DFT results

| formula | symmetry | case | functional | calculated VBM–CBM gap [eV] |
|---|---|---|---|---|
| Ti2ZrMoSe8 | C2/m | -1.5% biaxial strain in the (100) plane | HSE06 | 0.0 |
| Zr2HfS3Se3 | No. 146 | under uniaxial strain of -1.5% in the [11-20] direction, other dimensions fixed | HSE06+D3(BJ) | 1.2 |
| C14H4S12 | No. 2 | P = 6 GPa | HSE06+D3 | 1.5 |
| Nb8Re | I4/mmm | at 12 GPa | HSE06 | 0.0 |
| Zr2HfCr2S8 | No. 12 | - | HSE03 | 0.0 |
| VTaO5 | No. 26 | (001) biaxial strain, ε = +3% | HSE06 | 2.8 |
| B6NAs5 | No. 25 | at the lattice parameters of B6NP5 | HSE06 | 0.9 |
| Sn8InTlZn6Ba4 | No. 121 | - | HSE03 | 0.0 |